{"formula": "SrPb₃O₄", "sg": "Pm3̄m", "xc": "DFT-PBEsol", "energy of formation [eV per atom]": -1.4}
{"formula": "PdNiPtSi₂", "sg": "Pmc2₁", "xc": "PET-OMat-S (machine-learned potential)", "energy of formation [eV per atom]": -0.5}
{"formula": "VH₄O₂I₂", "sg": "C2/m", "xc": "MS-B86bl", "energy of formation [eV per atom]": -0.8}
{"formula": "Ba₂Sr₄TiO₈", "sg": "I4/mmm", "xc": "DFT-r2SCAN", "energy of formation [eV per atom]": -3.0}
{"formula": "OsFeP₂", "sg": "Pmc2₁", "xc": "SevenNet-0 (machine-learned potential)", "remark": "doubtful: it relaxed to a cell whose proportions differ from the given one's by over 8%", "energy of formation [eV per atom]": -0.5}
{"formula": "ordered Hf₀.₆Zr₀.₄SSe", "sg": "Cm", "xc": "r2SCAN+rVV10", "remark": "doubtful: it includes the strain energy of another functional's geometry", "energy of formation [eV per atom]": -1.7}
{"formula": "Ti₅O", "sg": "C2/c", "xc": "OFR2", "remark": "doubtful: it includes the strain energy of another functional's geometry", "energy of formation [eV per atom]": -1.0}
{"formula": "MnAl₅Cd", "sg": "Ama2", "xc": "PET-OMat-S (machine-learned potential)", "energy of formation [eV per atom]": 0.0}
{"formula": "GeO", "sg": "Imm2", "measured": "GeO (phase not stated): formation enthalpy = -261.9 kJ/mol (298 K)", "xc": "r2SCAN+rVV10", "energy of formation [eV per atom]": -1.2}
{"formula": "Mg₈RuRh₃Ir₂Au₂", "sg": "Pm", "xc": "mBEEF", "remark": "doubtful: it includes the strain energy of another functional's geometry", "energy of formation [eV per atom]": -0.5}
{"formula": "FeRh₄ZnSnPb", "sg": "I4̄m2", "xc": "BEEF-vdW", "remark": "doubtful: it includes the strain energy of another functional's geometry", "energy of formation [eV per atom]": -0.2}
{"formula": "CaPd₄In₂", "sg": "I4/mcm", "xc": "DFT-r2SCAN", "energy of formation [eV per atom]": -0.7}
{"formula": "Nb₃Al₂C", "sg": "P4₁32", "xc": "MACE-MPA-0 (machine-learned potential)", "energy of formation [eV per atom]": -0.5}
{"formula": "CoAg₂Cu₃", "sg": "P3̄m1", "xc": "PET-OMat-S (machine-learned potential)", "energy of formation [eV per atom]": 0.2}
{"formula": "MoRh₂", "sg": "Pnma", "xc": "DFT-r2SCAN", "energy of formation [eV per atom]": -0.3}
{"formula": "zinc metasilicate", "sg": "R3m", "measured": "ZnSiO3 (phase not stated): formation enthalpy = -1262 kJ/mol", "xc": "vdW-DF2", "energy of formation [eV per atom]": -2.1}
{"formula": "La₅AgIn₄", "sg": "P4/mmm", "xc": "r2SCAN+SOC", "remark": "doubtful: it includes the strain energy of another functional's geometry", "energy of formation [eV per atom]": -0.6}
{"formula": "Hf₄Ru₅Sn", "sg": "P4/mmm", "xc": "DFT-PBEsol", "energy of formation [eV per atom]": -0.7}
{"formula": "ordered Cu₂ZnSnSe₀.₅S₁.₅Te₂", "sg": "Cm", "xc": "optPBE-vdW", "remark": "doubtful: it includes the strain energy of another functional's geometry", "energy of formation [eV per atom]": -0.3}
{"formula": "Pt2PdTe6", "sg": "P-31m", "xc": "DFT-HSE06", "remark": "doubtful: it includes the strain energy of another functional's geometry", "energy of formation [eV per atom]": -0.5}
{"formula": "Sr₃In₂P₄", "sg": "Pnnm", "xc": "DFT-r2SCAN", "energy of formation [eV per atom]": -1.0}
{"formula": "Ti₂GaC MAX phase", "xc": "DFT-PBEsol", "energy of formation [eV per atom]": -0.8}
{"formula": "Zr₈Au", "sg": "I4/mmm", "xc": "DFT-PBEsol", "energy of formation [eV per atom]": -0.1}
{"formula": "MnRuBiP3", "sg": "Pm", "xc": "vdW-DF-cx", "remark": "doubtful: it includes the strain energy of another functional's geometry", "energy of formation [eV per atom]": -0.2}
{"formula": "Fe₅Co₆Si", "sg": "Immm", "xc": "DFT-HSE06", "remark": "doubtful: it includes the strain energy of another functional's geometry", "energy of formation [eV per atom]": -0.4}
{"formula": "ordered InTe₀.₅S₀.₅", "sg": "R3m", "xc": "PET-MAD-S 1.6+D3(BJ) (machine-learned potential)", "energy of formation [eV per atom]": -0.6}
{"formula": "ordered Hf₀.₅Ti₁.₅Ru", "sg": "Amm2", "xc": "DFT-PBEsol", "energy of formation [eV per atom]": -0.5}
{"formula": "YRhAu₂", "sg": "I4/mmm", "xc": "DFT-PBEsol", "energy of formation [eV per atom]": -0.7}
{"formula": "MgZr₂Rh", "sg": "P4mm", "xc": "WC", "remark": "doubtful: it includes the strain energy of another functional's geometry", "energy of formation [eV per atom]": -0.4}
{"formula": "ordered In₀.₅GaAl₀.₅Se₃", "sg": "C2/c", "xc": "DFT-r2SCAN", "energy of formation [eV per atom]": -0.7}
{"formula": "GaAl₄InP₃Sb₃", "sg": "Pm", "xc": "DFT-r2SCAN", "energy of formation [eV per atom]": -0.4}
{"formula": "HfZrTiSnS8", "sg": "P2/m", "xc": "rev-vdW-DF2", "energy of formation [eV per atom]": -1.3}